neutral Zr atom interacting with a neutral Ta atom in vacuum, lowest-energy electronic solution found, vs. two non-interacting atoms; scalar-relativistic ωB97M-V (remark: not checked against measurements); interaction energy (0.35 Å apart) 9828.2 eV; interaction energy (0.4 Å apart) 6741.8 eV; interaction energy (0.45 Å apart) 4737.8 eV; interaction energy (0.5 Å apart) 3349.1 eV; interaction energy (0.6 Å apart) 1751.4 eV; interaction energy (0.7 Å apart) 993.5 eV
the reaction CNH* → CN* + H* on Si-terminated MnP-type RhSi(011) (axes b < a < c); optB88-vdW//rev-vdW-DF2 (remark: the same calculation in rev-vdW-DF2 missed its lab check); activation barrier from the adsorbed reactant 0.91 eV
RuTi in Pm3̄m, glide by [001] on the (110) slip plane; r2SCAN meta-GGA; slip vector length 3.066 Å
a Si dangling bond (backed by two Si and one O) near the interface of SiO2 on Si(001), 1.2 Å into the Si from interface 1, total charge 0, reaction: Si-H + HF → Si-F + H2; r2SCAN meta-GGA (remark: one path at one site in one model; the reactants have a lower arrangement; not checked against measurements); energy of the initial state relative to the neutral passivated site alone and HF in the gas -0.04 eV
SiMe3(NMe2) adsorbed on bare MgO(100), intact molecule, surface coverage 0.71 nm^-2; r2SCAN+rVV10; deformation energy of the surface 0.11 eV; deformation energy of the adsorbate 0.25 eV; interaction energy of the deformed adsorbate and surface -1.23 eV; nonlocal dispersion term of the adsorption energy -0.48 eV
indium gallium zinc oxide (InGaZnO₄) in P2/m, Nᵢ, no cation disorder, net spin moment 1 μB in charge state +2 and 2 μB in charge state +1, charge state +2 being a metastable configuration; DD-r2SCAN + one-dimensional multiphonon theory with HSE06 coupling (remark: one charge is never the lowest (negative U); from an extrapolated curve; other routes probably dominate; such values missed their lab check badly, and real capture can be far faster); direct multiphonon capture cross-section at 300 K (hole capture at charge +1) 3.8e-21 cm²
HfCl4 adsorbed on Ge(110), with one H on each top Ge atom, coverage 0.74 per nm², intact; r2SCAN+rVV10; shortest nonbonded distance from adsorbate Hf to surface H 2.84 Å; largest change in Hf-Cl bond length on adsorption 0.009 Å
AlCl3 adsorbed on 4H-SiC(0001), with one H on each top Si atom, coverage 1.02 per nm², intact; rev-vdW-DF2//r2SCAN+rVV10 (remark: not checked against measurements); adsorption energy (against half a free Al2Cl6 molecule) 0.20 eV
SiH₂CH₃* dissociation to CH₃* + SiH₂* on Si-terminated WSi₂(112) (tetragonal phase); harmonic transition-state theory on rev-vdW-DF2 (remark: this method missed its lab check on barriers); log10 of the forward rate constant in s⁻¹ (200 °C) 2.8; log10 of the forward rate constant in s⁻¹ (300 °C) 4.4; log10 of the forward rate constant in s⁻¹ (400 °C) 5.4; log10 of the backward rate constant in s⁻¹ (300 °C, per site at unit coverages) 1.0
[Mn(OH)₃(H₂O)₃]⁰(aq), octahedrally coordinated, four unpaired electrons, S = 2; ωB97M-V/SMD//B3LYP-D4 with no outer waters; HOMO energy -9.877 eV; LUMO energy (may be a diffuse state) 0.178 eV; continuum solvation energy -168.4 kJ/mol; dipole moment 8.87 D
a free-standing (001) film of 6 cation layers cut from antipolar orthorhombic (Pbca) Hf0.5Zr0.5O2, indexed on a 10.0 × 5.2 × 5.1 Å cell, Hf and Zr in alternate planes, in-plane lattice relaxed, with areas as cut, bare; r2SCAN+rVV10 (remark: not checked against measurements); effective coordination number in cation layer 1 (counted from the surface, mean of both faces) 5.0; effective coordination number in cation layer 2 (counted from the surface, mean of both faces) 6.7; effective coordination number in cation layer 3 (counted from the surface, mean of both faces) 6.8
cubic gallium monoarsenide, Mn_Ga, ground-state structure at each charge state q; HSE06 hybrid DFT; change in formation energy at a hydrostatic volume change of -1.5% (charge 0) 28 meV; change in formation energy at a hydrostatic volume change of +1.5% (charge 0) -29 meV; change in formation energy at -2% biaxial strain in the (001) plane in the most favourable orientation (charge 0) -42 meV; change in formation energy at +2% biaxial strain in the (001) plane in the most favourable orientation (charge 0) -147 meV; change in formation energy at -1% strain under uniaxial stress along [110] in the most favourable orientation (charge 0) -42 meV; change in formation energy at +1% strain under uniaxial stress along [110] in the most favourable orientation (charge 0) -34 meV